Ti2Zr2CN3 in R-3m by PET-MAD-S 1.6 (machine-learned potential) → isotropic shear modulus μ (Hill approximation) 162.7 GPa, Hill-averaged Young's modulus 400.7 GPa, elastic stiffness constant C$_{11}$ 456.1 GPa, elastic stiffness constant C$_{12}$ 143.2 GPa, elastic stiffness constant C$_{13}$ 150.8 GPa, elastic stiffness constant C$_{33}$ 435.8 GPa
tetragonal FeCo$_3$Al$_2$ in P4/mmm, no. 123, +1% [001] uniaxial strain by PBEsol+SOC → density of states within about 0.2 eV of the Fermi energy 0.412 states/eV per atom, highest spin moment of any atom 2.763 μ_B, magnitude of the largest atomic orbital magnetic moment 0.051 μ_B
orthorhombic Mo$_2$IrCo$_2$Pt$_3$ in Pmm2, no. 25 by PET-OMat-S (machine-learned potential) (remark: without LO-TO splitting) → maximum zone-center phonon frequency (no LO-TO splitting) 231 cm-1
tetragonal LiCoC$_4$O$_4$ in I$\bar{4}$m2, no. 119 by DFT-PBEsol → formation energy from the elements -0.72 eV per atom
BaPt2P in I41/amd, +1.5% biaxial strain in the (110) plane by PET-OMat-S (machine-learned potential) → V/N 27.1 Å^3/atom
orthorhombic Ba$_2$SnBi$_2$ in Cmc2$_1$, no. 36 by PET-OMat-S (machine-learned potential) → formation energy from the elements -0.67 eV per atom
tetragonal Sr$_2$Pt$_4$AgSb$_3$ in P$\bar{4}$m2, no. 115 by OFR2 (remark: doubtful) → density of states within about 0.2 eV of the Fermi energy 0.381 states/eV per atom
rhombohedral HgWF$_6$ in R$\bar{3}$m, no. 166 by DFT-r2SCAN (remark: doubtful) → electron effective mass m* 5.25 m_0